Within B3LYP-D4/C-PCM, the third intermediate in the aqueous cleavage of the Si-Si bond of SiH(OSiH3)2-SiH3 (a cluster model of silicon's native oxide) by F⁻ (3 further explicit waters, etchant at 1 mol/L, associative path; at this point: with the bond broken and a new group on the center) is found to have a Si–Si distance to the leaving group of 4.411 angstrom, a Si–F bond distance (new bond) of 1.682 angstrom and a ∠(new ligand–central atom–leaving group) of 137 degrees.

Within ωB97X-D3(BJ), the gas-phase oxidative addition of Si2H6 to Co(CH2CHCH2)(CO)2 to form Co(CH2CHCH2)(SiH3)2(CO)2 (remark: the bond is only partly broken in the product) is found to have a Si···Si separation in the product (cleaved bond) of 2.82 angstrom, a Mayer bond order of the broken Si–Si bond in the product of 0.24, a Co-Si distance (shorter new bond in the product) of 2.27 Å, a Co-Si Mayer bond order (shorter new bond in the product) of 0.71, a Co-Si distance (longer new bond in the product) of 2.29 Å and a Co-Si Mayer bond order (longer new bond in the product) of 0.73.

the second transition state in the aqueous oxidation of the Si-Si bond of SiH(OSiH3)2-SiH3 (a cluster model of silicon's native oxide) by peracetic acid (3 further explicit waters, etchant at 1 mol/L, multistep oxidation; at this point: Si-O forms, Si-Si breaks, O-O breaks and 2 H transfers) was studied in B3LYP-D4/C-PCM, where its Si–Si distance to the leaving group equals 2.426 angstrom and its imaginary frequency magnitude equals 443 1/cm.

Within B3LYP-D4/C-PCM, the second transition state in the aqueous cleavage of the Si-Si bond of SiH2(OH)-SiH3 (a cluster model of silicon) by HF2⁻ (3 further explicit waters, etchant at 1 mol/L, associative path; at this point: Si-Si breaks) is found to have a Si–Si distance to the leaving group of 3.048 angstrom and an imaginary frequency magnitude of 99 1/cm.

Within B3LYP-D4/C-PCM, the first transition state in the aqueous cleavage of the Si-Si bond of SiH(OSiH3)(SiH3)-SiH3 (a cluster model of silicon's native oxide) by OH⁻ (3 further explicit waters, etchant at 1 mol/L, associative path; at this point: Si-O forms and H transfer) is found to have a Si–Si distance to the leaving group of 2.344 angstrom, an imaginary frequency magnitude of 359 1/cm, an interatomic distance r(Si-O) for the developing bond of 2.554 angstrom and an angle θ between the incipient bond and the bond to the leaving group (LG) of 76 degrees.

the first transition state in the aqueous cleavage of the Si-Si bond of SiH3-SiH3 (a cluster model of silicon) by F⁻ with NH4⁺ (3 further explicit waters, etchant at 1 mol/L, its parts already together, associative path; at this point: Si-F forms) was studied in B3LYP-D4/C-PCM, where its Si–Si distance to the leaving group equals 2.342 angstrom, its imaginary frequency magnitude equals 99 1/cm, its interatomic distance r(Si-F) for the developing bond equals 2.252 angstrom and its angle θ between the incipient bond and the bond to the leaving group (LG) equals 85 degrees.

Within B3LYP-D4/C-PCM, the second intermediate in the aqueous cleavage of the Si-Si bond of Si(OH)3-SiH3 (a cluster model of silicon) by water (helped by ethylenediamine) (3 further explicit waters, etchant at 1 mol/L, associative path; at this point: with the bond broken and a new group on the center) is found to have a Si–Si distance to the leaving group of 4.460 angstrom.

Within ωB97X-D3(BJ), gaseous Si2⁻ (doublet, anion of: disilicon) is found to have a Si–Si distance of 2.143 angstrom.

the silyl-transfer reaction SiH2Cl2 + SiH4 → SiH3SiHCl2 + H2 in the gas phase was studied in ωB97X-D3(BJ), where its Si-Si distance (new bond in the first product) equals 2.32 Å, its Si-Si Mayer bond order (new bond in the first product) equals 0.93, its Hirshfeld atomic charge of the silicon at the reaction centre in the first product equals 0.26 e, its length of the new H-H bond in the second product equals 0.76 angstrom and its Mayer BO (new H-H bond, product 2) equals 1.00.

the gas-phase oxidative addition Pt(CH2CHCH2)2 + Si2H6 → Pt(CH2CHCH2)2(SiH3)2 was studied in ωB97X-D3(BJ), where its Si···Si separation in the product (cleaved bond) equals 3.04 angstrom, its Mayer bond order of the broken Si–Si bond in the product equals 0.19, its Pt-Si distance in the product (new bond) equals 2.34 angstrom, its Mayer bond order (MBO) of the newly formed Pt–Si bond in the product equals 0.82 and its Pt Hirshfeld charge (product) equals 0.32 e.

gaseous Si(SiH3)Cl3⁺ (doublet, cation of: trichloro(silyl)silane) was studied in ωB97X-D3(BJ), where its Si–Si distance equals 2.624 angstrom, its r(Si-Cl) (center to ligand) equals 1.981 angstrom, its Cl-Si-Cl angle (at the central atom) equals 117 degrees and its Cl-Si-Si angle (at the central atom) equals 101 degrees.

the intermediate in the aqueous cleavage of the Si-Si bond of Si(SiH3)(SnH3)(OH)-SiH3 (a cluster model of SiGeSn) by water (3 further explicit waters, in pure water, direct path with no adduct; at this point: with the bond broken and a new group on the center) was studied in B3LYP-D4/C-PCM, where its Si–Si distance to the leaving group equals 4.060 angstrom.

the intermediate in the aqueous oxidation of the Si-Si bond of Si(SiH3)(OH)2-SiH3 (a cluster model of silicon) by HO2⁻ (3 further explicit waters, etchant at 1 mol/L, multistep oxidation; at this point: adduct) was studied in B3LYP-D4/C-PCM, where its Si–Si distance to the leaving group equals 2.368 angstrom.

the intermediate in the aqueous oxidation of the Si-Si bond of Si(OH)3-SiH2BH3⁻ (a cluster model of boron-doped silicon) by H2O2 (3 further explicit waters, etchant at 1 mol/L, multistep oxidation; at this point: adduct) was studied in B3LYP-D4/C-PCM, where its Si–Si distance to the leaving group equals 2.372 angstrom.

Within B3LYP-D4/C-PCM, the second transition state in the aqueous cleavage of the Si-Si bond of SiF-Si under the dimer of a nine-atom cage cut from Si(100) and capped with H (a cluster model of silicon) by water (3 further explicit waters, in pure water, direct path with no adduct; at this point: 2 H transfers) is found to have a Si–Si distance to the leaving group of 3.909 angstrom and an imaginary frequency magnitude of 910 1/cm.

the first transition state in the aqueous oxidation of the Si-Si bond of SiH2-SiH2 in the ring SiH2(SiH2)4 (a cluster model of amorphous silicon) by HO2⁻ (3 further explicit waters, etchant at 1 mol/L, multistep oxidation; at this point: Si-O forms) was studied in B3LYP-D4/C-PCM, where its Si–Si distance to the leaving group equals 2.346 angstrom, its imaginary frequency magnitude equals 73 1/cm, its interatomic distance r(Si-O) for the developing bond equals 2.363 angstrom and its angle θ between the incipient bond and the bond to the leaving group (LG) equals 84 degrees.